First-principles data

| Compound | Case | Theory | Shortest Ag-Ag distance within the cluster [Å] | Shortest distance to a surface Ir atom [Å] | Net Bader charge on the cluster [e] | Net Hirshfeld spin moment on the cluster [μB] | Adhesion energy against the free cluster frozen in this shape (positive if bound) [eV] |
|---|---|---|---|---|---|---|---|
| Ag ad-cluster of 4 atoms on Ir(111) | minimum-energy piled-up or vertical arrangement | r²SCAN+rVV10 | 2.72 | 2.73 | 0.47 | 0.0 | 7.53 |